Crystal & Symmetry & Method & Result \\
\hline
Pd$_2$ZnAl$_8$ & C2/m & DFT-r2SCAN & Pd 4d partial density of states at the Fermi level per eV per Pd atom 0.10; Zn 3d partial density of states at the Fermi level per eV per Zn atom 0.014; Al 3p partial density of states at the Fermi level per eV per Al atom 0.17 \\
Cu$_2$ZnMnS$_4$ & I$\bar{4}$2m & DFT-r2SCAN & Cu 3d partial density of states at the Fermi level per eV per Cu atom 0.44; Zn 3d partial density of states at the Fermi level per eV per Zn atom 0.013; Mn 3d partial density of states at the Fermi level per eV per Mn atom 0.30; S 3p partial density of states at the Fermi level per eV per S atom 0.35 \\
Cu$_6$GeTaS$_8$ & P6$_3$mc & DFT-r2SCAN & Cu 3d partial density of states at the Fermi level per eV per Cu atom 0.53; Ge 4s partial density of states at the Fermi level per eV per Ge atom 0.004; Ge 4p partial density of states at the Fermi level per eV per Ge atom 0.032; Ta 5d partial density of states at the Fermi level per eV per Ta atom 0.14; S 3p partial density of states at the Fermi level per eV per S atom 0.40 \\
Ba$_6$As$_2$NS & P2$_1$/c & r²SCAN+rVV10 & Ba 5d partial density of states at the Fermi level per eV per Ba atom 0.33; As 4s partial density of states at the Fermi level per eV per As atom 0.015; As 4p partial density of states at the Fermi level per eV per As atom 0.10; N 2p partial density of states at the Fermi level per eV per N atom 0.042; S 3p partial density of states at the Fermi level per eV per S atom 0.037 \\
SrZr$_2$N$_3$ & Immm & DFT-r2SCAN & Sr 4d partial density of states at the Fermi level per eV per Sr atom 0.53; Zr 4d partial density of states at the Fermi level per eV per Zr atom 0.68; N 2p partial density of states at the Fermi level per eV per N atom 0.059 \\
Sr2Ru5B4 & Fmmm & DFT-r2SCAN & Sr 4d partial density of states at the Fermi level per eV per Sr atom 0.22; Ru 4d partial density of states at the Fermi level per eV per Ru atom 0.90; B 2p partial density of states at the Fermi level per eV per B atom 0.20 \\
PrFeSi$_2$ & Cmcm & DFT-r2SCAN & Pr 5d partial density of states at the Fermi level per eV per Pr atom 0.35; Fe 3d partial density of states at the Fermi level per eV per Fe atom 0.78; Si 3p partial density of states at the Fermi level per eV per Si atom 0.12 \\
CoPdIrO$_6$ & P$\bar{3}$1c & r²SCAN+U & Co 3d partial density of states at the Fermi level per eV per Co atom 0.067; Pd 4d partial density of states at the Fermi level per eV per Pd atom 0.053; Ir 5d partial density of states at the Fermi level per eV per Ir atom 0.21; O 2p partial density of states at the Fermi level per eV per O atom 0.077 \\
La$_4$BiNS$_2$ & Cmcm & r²SCAN+rVV10 & La 5d partial density of states at the Fermi level per eV per La atom 0.68; La 4f partial density of states at the Fermi level per eV per La atom 0.10; Bi 6s partial density of states at the Fermi level per eV per Bi atom 0.007; Bi 6p partial density of states at the Fermi level per eV per Bi atom 0.049; N 2p partial density of states at the Fermi level per eV per N atom 0.16; S 3p partial density of states at the Fermi level per eV per S atom 0.038 \\
La4MgZn5 & P4/mmm & DFT-r2SCAN & La 5d partial density of states at the Fermi level per eV per La atom 1.24; La 4f partial density of states at the Fermi level per eV per La atom 0.12; Zn 3d partial density of states at the Fermi level per eV per Zn atom 0.013 \\
Au$_2$PdIn & F$\bar{4}$3m & DFT-r2SCAN & Au 5d partial density of states at the Fermi level per eV per Au atom 0.089; Pd 4d partial density of states at the Fermi level per eV per Pd atom 0.25; In 5s partial density of states at the Fermi level per eV per In atom 0.098; In 5p partial density of states at the Fermi level per eV per In atom 0.41 \\
W3RuIr2 & P4/mmm & DFT-r2SCAN & W 5d partial density of states at the Fermi level per eV per W atom 0.58; Ru 4d partial density of states at the Fermi level per eV per Ru atom 0.75; Ir 5d partial density of states at the Fermi level per eV per Ir atom 0.33 \\
ZrFeCo2 & R-3m & DFT-r2SCAN & Zr 4d partial density of states at the Fermi level per eV per Zr atom 1.04; Fe 3d partial density of states at the Fermi level per eV per Fe atom 0.60; Co 3d partial density of states at the Fermi level per eV per Co atom 0.92 \\
Li$_5$ThO$_5$ & C2/m & DFT-r2SCAN & Th 6d partial density of states at the Fermi level per eV per Th atom 0.011; Th 5f partial density of states at the Fermi level per eV per Th atom 0.20; O 2p partial density of states at the Fermi level per eV per O atom 0.44 \\
Rb$_2$Hg$_2$Bi & Immm & r²SCAN+rVV10 & Hg 5d partial density of states at the Fermi level per eV per Hg atom 0.010; Bi 6s partial density of states at the Fermi level per eV per Bi atom 0.015; Bi 6p partial density of states at the Fermi level per eV per Bi atom 0.77 \\
ScHfCuGa & F$\bar{4}$3m & DFT-r2SCAN & Sc 3d partial density of states at the Fermi level per eV per Sc atom 0.75; Hf 5d partial density of states at the Fermi level per eV per Hf atom 0.85; Cu 3d partial density of states at the Fermi level per eV per Cu atom 0.11; Ga 4s partial density of states at the Fermi level per eV per Ga atom 0.007; Ga 4p partial density of states at the Fermi level per eV per Ga atom 0.13 \\